First-principles data

IGZO, oxygen recoil atom, layered Ga/Zn-ordered phase, axes b < a < c, first shell 2 Ga and 2 Zn, N = 182, 0 K, initial velocity along [1 -0.3 -0.75], 42° from the nearest neighbour bond, O atom 2.6 Å along the track at 0.3 Å impact parameter, one trajectory, recoil energy 24.8 eV
functional: RPBE on r²SCAN geometries
remark: not checked against measurements
stored energy of the relaxed damage: 5.44 eV

silicon nitride, silicon recoil atom, β-Si3N4 structure, 4-fold coordinated by N, 182-atom supercell at 0 K, PKA direction [-0.54 0.06 0.49 -1], 34° from the nearest bond direction, impact parameter 0.3 Å with the Si atom 3.0 Å ahead, single trajectory at a PKA energy of 97.2 eV
functional: HSE06 on r²SCAN geometries
remark: not checked against measurements
stored energy of the relaxed damage: 19.98 eV